Simulation summary

Ba2Ag2SbP (space group P-6m2) / r2SCAN+SOC (remark: The undoped crystal's own electrons and holes change the coefficient by 10 μV/K or more up to 10¹⁸ per cm³ at 300 K, up to 10¹⁹ at 600 K and up to 10²⁰ at 900 K, and the second set's often at heavier doping and lower temperature too. Those values hang on the gap, and on giving electrons and holes the same relaxation time. r2SCAN usually makes a gap too narrow. HSE06 gives these bands a gap of 0.38 eV) / undoped thermopower S at 300 K with relaxation time inversely proportional to the DOS: 210 μV K⁻¹ / undoped thermopower S at 600 K with relaxation time inversely proportional to the DOS: 119 μV K⁻¹ / undoped thermopower S at 900 K with relaxation time inversely proportional to the DOS: 93 μV K⁻¹
Ag2HgSnTeSe3 (space group Cm) / r2SCAN+SOC (remark: The undoped crystal's own electrons and holes change the coefficient by 10 μV/K or more up to 10¹⁹ per cm³ at 300 K, up to 10²⁰ at 600 K and up to 10²⁰ at 900 K, and the second set's often at heavier doping and lower temperature too. Those values, of which some even have their sign reversed, hang on the gap, and on giving electrons and holes the same relaxation time. r2SCAN can close a real gap. HSE06 gives these bands a gap of 0.23 eV) / undoped thermopower S at 300 K with relaxation time inversely proportional to the DOS: -107 μV K⁻¹ / undoped thermopower S at 600 K with relaxation time inversely proportional to the DOS: -72 μV K⁻¹ / undoped thermopower S at 900 K with relaxation time inversely proportional to the DOS: -52 μV K⁻¹
HfS2 (space group R-3m) / r2SCAN+SOC (remark: The undoped crystal's own electrons and holes change the coefficient by 10 μV/K or more up to 10¹⁸ per cm³ at 900 K, and the second set's often at heavier doping and lower temperature too. Those values hang on the gap, and on giving electrons and holes the same relaxation time. r2SCAN usually makes a gap too narrow. HSE06 gives these bands a gap of 1.75 eV) / undoped thermopower S at 600 K with relaxation time inversely proportional to the DOS: -602 μV K⁻¹ / undoped thermopower S at 900 K with relaxation time inversely proportional to the DOS: -368 μV K⁻¹
NbO2I (space group Pnma) / r2SCAN+SOC (remark: The undoped crystal's own electrons and holes change the coefficient by 10 μV/K or more up to 10¹⁸ per cm³ at 900 K, and the second set's often at heavier doping and lower temperature too. Those values hang on the gap, and on giving electrons and holes the same relaxation time. r2SCAN usually makes a gap too narrow. HSE06 gives these bands a gap of 1.67 eV) / undoped thermopower S at 600 K with relaxation time inversely proportional to the DOS: -472 μV K⁻¹ / undoped thermopower S at 900 K with relaxation time inversely proportional to the DOS: -233 μV K⁻¹